Simulation summary

indium(III) sulfide (P-3m1, No. 164) / optB86b-vdW / ΔHf -0.58 eV per atom [measured: In2S3 (I41/amd): formation enthalpy -355.8 kJ/mol, or -0.7375 eV/atom (298 K)]
CoY3 (Pnma, No. 62) / r²SCAN / ΔHf -0.03 eV per atom
CeCs2S3 (Cmc21, No. 36) / r2SCAN+rVV10 / ΔHf -1.75 eV per atom
In2N4SnZn (I-4, No. 82) / r²SCAN / ΔHf -0.08 eV per atom